Simulation summary

germanium telluride (space group No. 198) was studied in r2SCAN, where its formation energy equals 0.00 eV/atom. Experimentally, GeTe (R3m) has a formation enthalpy of -7.8 kcal/mol, or -0.169 eV/atom (298 K). cesium metagermanate (space group No. 12) was studied in Slack's formula on r2SCAN's elastic constants, where its lattice thermal conductivity at 300 K by Slack's formula equals 0.2 W/(m K).